Simulation summary

* CaRh6Sn6 (Immm): r2SCAN C11 246 GPa, C12 80.7 GPa, C13 82.0 GPa, C22 346 GPa, C23 83.6 GPa, C33 247 GPa
* Y₄SbAs₂Se (P2/m): r2SCAN+rVV10 C44 67.0 GPa, C55 67.6 GPa, C66 54.2 GPa, C15 -21.8 GPa, C25 20.6 GPa, C35 0.1 GPa
* Hf2ZrNiPd3As4 (Pm): r2SCAN C44 59.0 GPa, C55 52.3 GPa, C66 76.6 GPa, C15 2.6 GPa, C25 -0.2 GPa, C35 8.0 GPa
* C₁₂H₈MnN₈ (P2₁): r2SCAN+rVV10 C46 0.8 GPa
* FeTi₃V₂(PO₄)₆ (R3): r2SCAN+U C11 232 GPa, C12 107 GPa, C13 90.5 GPa, C33 178 GPa, C44 63.3 GPa, C14 -0.1 GPa
* LiHoSn (P6₃mc): r2SCAN C11 121 GPa, C12 26.4 GPa, C13 32.5 GPa, C33 103 GPa, C44 53.7 GPa
* monoclinic GaTe (C2/m): r2SCAN+rVV10 C44 13.1 GPa, C55 12.2 GPa, C66 18.8 GPa, C15 6.5 GPa, C25 5.7 GPa, C35 10.2 GPa
* Sc₂RhSi₃ (Cm): r2SCAN C46 -7.2 GPa
* BaGa₂Si₂O₈ (C2/c): r2SCAN C46 -3.6 GPa
* Sr₂Cu(PO₄)₂ (C2/m): r2SCAN C46 4.2 GPa
* La₄IrAsTe₂ (P2/m): r2SCAN+rVV10 C11 113 GPa, C12 36.7 GPa, C13 46.6 GPa, C22 99.0 GPa, C23 43.0 GPa, C33 98.0 GPa
* La₂MnGe₄ (Amm2): r2SCAN C55 54.0 GPa, C66 42.8 GPa
* Ti₅VS₁₀ (P-1): r2SCAN C11 156 GPa, C12 25.3 GPa, C13 29.2 GPa, C22 93.1 GPa, C23 29.1 GPa, C33 121 GPa
* TmZn₂ (Imma): r2SCAN C44 47.8 GPa, C55 65.3 GPa, C66 45.1 GPa
* Ba3AlAs3 (Cmce): r2SCAN+rVV10 C11 77.7 GPa, C12 25.6 GPa, C13 17.8 GPa, C22 72.5 GPa, C23 26.5 GPa, C33 83.9 GPa
* BaMo(PO₄)₂ (P-3): r2SCAN+U C11 111 GPa, C12 16.9 GPa, C13 35.9 GPa, C33 83.0 GPa, C44 20.6 GPa, C14 5.3 GPa